[DFT-PBEsol] tetragonal Co₂Ga₃Ir [P4/mmm] (remark: without LO-TO splitting): highest Γ-point phonon frequency = 271 cm^-1
[DFT-PBEsol] trigonal S₂SeZn₃ [P3m1], (11-20) surface plane, t_film = 3.9 Å: ionization potential = 5.98 eV
[DFT-PBEsol] rock-salt InN [Fm-3m]: lattice constant a = 4.650 Å, density = 8.511 g/cm³, mean NN distance = 2.325 Å, In–neighbour distance averaged over the 6 closest atoms = 2.325 Å; vs experiment: InN (wurtzite, P63mc): density 6810 kg/m³ (300 K)
[DFT-PBEsol] hexagonal HfMoN₂ [P-6m2], V_N⁰ defect (next to 3 Hf and 2 Mo), 32-atom cell, chemical potentials of the pure elements: formation energy E_f = 2.02 eV